ZrNiSi₂ (zirconium nickel silicide) (Pmn2₁), (100) facet, slab thickness = 3.9 Å
functional: DFT (PBE)
remark: doubtful
average DOS within approximately ±0.2 eV of the Fermi level: 0.460 states/eV per atom

TiMoCo (Ima2), (010) surface, 11.7 Å film
functional: DFT-LDA
average DOS within approximately ±0.2 eV of the Fermi level: 1.188 states/eV per atom